Simulation summary

With r2SCAN+rVV10, we obtain for tetragonal ZrAl3 (101)/rhombohedral RbTbS2 (10-14) a shortest nearest-neighbor distance across the interface of 2.41 Å and an interface dipole barrier of 1.42 eV. Calculations on a PdIn/ZnTe (001) Schottky junction with r2SCAN with HSE06 band edges (remark: this method failed a lab check: a barrier's change between two contacts on one III–V crystal; this method failed a lab check: a barrier's change between two nitrides or other such compounds on Si or Ge) yield an electron injection barrier of 1.27 eV and a hole injection barrier of 0.685 eV. With r2SCAN+rVV10 with HSE06 band edges, we obtain for β-TeO3 (01-12) covered by tetragonal LiOH (001) a valence band discontinuity ΔEv (positive if higher in LiOH) of 2.09 eV and a conduction band discontinuity ΔEc (positive if higher in LiOH) of 5.13 eV. With r2SCAN+rVV10, we obtain for monolayer MoSe2 on ZrN(100) an unrelaxed interfacial cleavage energy of 1.04 J m⁻², an equilibrium interlayer distance deq of 2.99 Å, a contact work function of 2.21 eV and a VL shift on addition of the two-dimensional layer of 1.90 eV. With revTPSS, we obtain for SbZr3 (I-4) a net magnetic moment μ of 0.0 μB/atom. Calculations on R-3 NiTiO3(0001) on F-43m InP(111)B with r2SCAN+rVV10 yield a separation work of 1.40 J m⁻², a shortest nearest-neighbor distance across the interface of 2.10 Å and an interface dipole barrier of -0.400 eV. With r2SCAN+rVV10, we obtain for tetragonal SrMoO4 (001)/trigonal Si3N4 (10-10) a separation work of 1.45 J m⁻², a shortest nearest-neighbor distance across the interface of 1.66 Å and an interface dipole barrier of -1.38 eV. Calculations on GeI2 on In2Se3-tet with r2SCAN+rVV10 with HSE06 band edges (remark: this method failed a lab check: barrier for holes) yield a valence band discontinuity ΔEv (positive if higher in In2Se3-tet) of 0.776 eV.